{"compound": "amorphous In-Zn oxide (In:Zn = 1:1)", "system": "O atom (bonded to 2 In and 2 Zn; 2.99 Å from the defect) at an O vacancy holding one H (charge -1; as H on metal; the missing O was bonded to 1 In and 3 Zn; nearest metals Zn at 2.2 Å, Zn at 2.2 Å, Zn at 2.2 Å, In at 2.3 Å and Zn at 2.7 Å)", "method": "r²SCAN", "remark": "not checked against measurements; a learned potential made the glass; it may ionize in a larger cell; metals trap two of the electrons, and in HSE06 such forms are almost never as stable as charge +1; without the cell's charged background, about 0.2 eV higher per unit of positive charge; with the core hole its sign may differ", "initial-state O 1s binding-energy shift (relative to its element's mean in the defect-free film) [eV]": 0.10, "initial-state O 1s binding-energy shift (relative to the same atom without the defect) [eV]": 0.31}
{"compound": "amorphous gallium-zinc oxide (1:1 Ga:Zn)", "system": "O atom (neighbours Ga at 1.83 Å (which has 4 O), Ga at 1.93 Å (4 O), Ga at 1.97 Å (4 O); 2.11 Å from the defect) at an O vacancy (charge +2; the missing O was bonded to 2 Ga and 1 Zn; nearest metals Ga at 1.8 Å, Zn at 2.5 Å, Ga at 2.6 Å, Ga at 2.7 Å and Ga at 3.4 Å), broadening of 1 eV, energy axis shifted so the ZnO peak matches experiment", "method": "r2SCAN with a full core hole", "remark": "such values missed their lab check; a learned potential made the glass; includes a lasting rearrangement of the glass", "onset of the O K-edge absorption (where the cross-section reaches 0.25 Mb) [eV]": 533.00, "centroid of the O K-edge absorption (over 528 to 548 eV) [eV]": 538.62, "peak energy of the O K-edge absorption (1st of 3 peaks) [eV]": 534.6, "peak energy of the O K-edge absorption (2nd of 3 peaks) [eV]": 537.8, "peak energy of the O K-edge absorption (3rd of 3 peaks) [eV]": 544.8}
{"compound": "bare Cu(100)", "system": "ordered monolayer of the sulfonic acid C6H6O3S (R-SO3H → RSO3* + ½ H2, R = phenyl), 5.26 molecules per nm², 2 per cell", "method": "rev-vdW-DF2", "remark": "this kind of calculation missed its lab check; such tilts were far too large", "mean tilt of the tails from the surface normal [degrees]": 10.5}
{"compound": "sapphire (Al2O3)", "system": "pair made of an yttrium atom occupying an aluminum lattice site and a carbon atom occupying an oxygen lattice site, charge 0, spin 1, about C1 symmetry, nucleus: O with 4 Al at 1.85 to 1.97 Å, 2.65 Å from the atom with the most spin", "method": "PBEsol on HSE06 geometries", "isotropic ¹⁷O hyperfine coupling a [MHz]": -14.3, "axial ¹⁷O hyperfine coupling b (A∥ = a + 2b) [MHz]": -4.11, "quadrupole coupling eQVzz/h of ¹⁷O [MHz]": 2.02, "net spin on the atom (in its Voronoi cell) [electrons]": 0.053}